Within SevenNet-l3i5 (machine-learned potential), CdCuSi (cadmium copper silicide) in No. 216 is found to have a compression modulus of 72 GPa.
Within DFT (PBEsol), RbPdO6Br in P312 is found to have a compression modulus of 58 GPa.